Computed values

binary-encounter-Bethe (BEB) theory on Hartree-Fock orbitals with an ωB97M-V threshold predicts that gaseous Rh(OH) (name: hydroxorhodium) (remark: not checked against measurements) has a total electron-impact ionization cross section at 10 eV of 0.126 Å² and a total electron-impact ionization cross section at 12 eV of 0.579 Å². r2SCAN+rVV10 gives the reaction Na-O + NH3 → Na-NH2 + H-O of one molecule with one Na-O bond in Na$_2$Si$_2$O$_5$ glass (at one 2.33 Å bond picked as typical, with the attacked Na bonded to 5 O, and the leaving O to 1 Si and 3 Na at angles of 94°, 101° and 113° to the bond, in the product) (remark: a learned potential made the glass; other bonds change too; the attacked bond doesn't fully break) a Bader charge of the attacked Na of 0.86 e, a Bader charge of the leaving O of -1.48 e, a Bader charge of the molecule's N of -1.40 e and a Bader charge of the transferred H of 0.64 e. DD-r2SCAN predicts that a C$_{O}$ center in alpha-alumina (R$\bar{3}$c) (net spin 1 μB at charge -1 and 0 μB at charge -2, in a metastable form at charge -2) has a transition level above valence band (-1/-2) of 6.82 eV and a transition level below conduction band (-1/-2) of 3.33 eV. DD-PBE0 gives interstitial H in amorphous In-Ga-Sn-Zn oxide (In:Ga:Sn:Zn = 2:1:1:2) (mean over samples) (remark: a learned potential made the glass; not checked against measurements) a transition level below conduction band (+1/-1, between each charge's most stable site, counting only the hydride at -1) of -0.77 eV. HISS gives an O vacancy capturing one H in amorphous Ga-Sn-O (Ga:Sn = 1:1) (remark: a learned potential made the glass; not checked against measurements; leaves out levels buried in the valence band; some of its traps are shallow in r2SCAN, and may ionise in a larger cell) a standard deviation over sites of the filled Kohn-Sham defect level (charge -1) of 0.41 eV. DD-PBE0 on HSE06 geometries predicts that a Ga$_{Si}$-Si$_{C}$ pair in 4H-silicon carbide (4H polytype, charge 0, spin 1/2, on the hexagonal site of Si and the quasi-cubic site of C, about Cs symmetry, nucleus: C with 4 Si at 1.86 to 1.89 Å, 6.19 Å from the atom with the most spin, mean of 2 alike) has an isotropic ¹³C hyperfine coupling a of 6.08 MHz, an axial ¹³C hyperfine coupling b (A∥ = a + 2b) of 3.30 MHz and a net spin on the atom (in its Voronoi cell) of 0.028 electrons. PBE0-D3(BJ)/SMD//B3LYP-D4 with no outer waters and a literature proton hydration energy gives [Bi(C$_6$H$_5$O$_7$)(H$_2$O)$_4$] = [Bi(C$_6$H$_4$O$_7$)(H$_2$O)$_3$]⁻ + H$_2$O + H⁺ in water (ligand, in any protonation state: citrate) (remark: the same calculation in ωB97M-V/SMD missed its lab check; the method's mean absolute error on like measurements is 4.1 log units) a pKa at 25 °C of 7.7. rev-vdW-DF2//r2SCAN+rVV10 gives GaEt3 adsorbed on bare MgO(100) (coverage 0.71 per nm², intact) (remark: not checked against measurements) an adsorption energy (negative if bound) of -1.12 eV. RPBE predicts that Al on Ge's site next to C on Ge's site in diamond-cubic Ge (Fd-3m) (at the measured lattice, charge -1, C3v symmetry, local vibrational mode: the 2nd highest of 4, 2-fold degenerate) has a harmonic wavenumber (64-site cell, one k-point) of 528 cm-1. HSE predicts that a Si$_{Hf}$-Sn$_{Hf}$ pair in baddeleyite-type hafnium oxide (in its lowest form at each charge) (remark: not checked against measurements) has a relaxation volume (charge -2, Fermi level at the valence band top) of 13.2 Å³, a relaxation volume (charge -2, Fermi level at the conduction band bottom) of 13.1 Å³, a slope of the formation energy with tensile biaxial strain in the (001) plane (charge -2, Fermi level at the valence band top) of -219 meV/% and a slope of the formation energy with tensile strain under uniaxial stress along [100] (charge -2, Fermi level at the valence band top) of -221 meV/%. LAK on r2SCAN geometries gives InSb (F-43m) at a substitutional P doping level of 4.5×10²⁰ cm⁻³ (Sb-site dopant fraction x = 3.12%) (periodic array of neutral dopants, at the undoped r2SCAN+rVV10 lattice, no spin-orbit coupling) (remark: not checked against measurements) a number of free carriers per dopant in the host's bands of 0.00. r2SCAN molecular dynamics predicts that the recoil ejection of GaCl from the surface of OH-terminated a-InGaZnO$_4$, reconstructed, then dosed with HCl at 1.7 nm⁻² (kick along the outward normal to the group GaCl as a whole, which has 3 Ga-O bonds to the surface and whose Ga lies 1.71 Å below the highest atom, 1.16 nm² cell at 0 K, one trajectory after a recoil of 9.045 eV, the departing fragment being the kicked atoms with any ligands that hung on them, less any that have broken away) (remark: may be off, as the trajectory didn't conserve energy well; a learned potential made the glass) has a magnetic moment within the departing fragment's atomic spheres (at 13.3 fs) of 0.00 μB, a magnetic moment within the departing fragment's atomic spheres (at 26.8 fs) of 0.00 μB, a magnetic moment within the departing fragment's atomic spheres (at 44.8 fs) of 0.00 μB, a magnetic moment within the departing fragment's atomic spheres (at 68.8 fs) of 0.00 μB, a magnetic moment within the departing fragment's atomic spheres (at 100.3 fs) of 0.00 μB and a magnetic moment within the departing fragment's atomic spheres (at 139.3 fs) of 0.00 μB. PBEsol ΔSCF on r2SCAN+rVV10 geometries gives a Cl atom (bonded to B; accepting an H bond from N; one of 2 alike) of intact adsorbed BCl3 on AlN(10$\bar{1}$0) surface with every topmost Al capped by one NH$_2$ and every topmost N by one H (coverage 1.08 per nm²) (remark: its lab check passed, but had no case like this) a core-level Cl 2p3/2 binding energy (from the vacuum level of the adsorbate-free surface, calibrated to one measured line) of 203.38 eV. r2SCAN with semicore states predicts that a Zn atom (bonded to 4 O at 1.97 to 2.03 Å) in a-InGaZnO (In:Ga:Zn = 2:1:3) (defect-free, quenched sample 4) (remark: such values missed their lab check; a learned potential made the glass) has a quadrupole coupling C_Q of ⁶⁷Zn of -4.2 MHz. harmonic transition-state theory on r2SCAN+rVV10//rev-vdW-DF2 predicts that *CH$_3$OH → *CH$_3$O + *H on CH$_2$CHCH$_2$*-precovered Ir(211), 1.8 CH$_2$CHCH$_2$* nm⁻² (1.09 nm² cell) (remark: the same calculation in rev-vdW-DF2 missed its lab check on clean surfaces' barriers) has a log10 of the forward rate constant in s⁻¹ (200 °C) of 9.2, a log10 of the forward rate constant in s⁻¹ (300 °C) of 9.8, a log10 of the forward rate constant in s⁻¹ (400 °C) of 10.2 and a log10 of the backward rate constant in s⁻¹ (300 °C, per site at unit coverages) of 1.6. r²SCAN gives a vacancy on an O site with F incorporated, near the interface of SiO$_2$ on Si(001) (structure model 3) (1.8 Å into the amorphous SiO2 from interface 1) (remark: one site in one model; not checked against measurements) a binding energy (positive if bound) relative to a free F atom (Fermi level at the VBM of Si) of 5.09 eV and a binding energy (positive if bound) relative to a free F atom (Fermi level at mid-gap of Si) of 4.71 eV.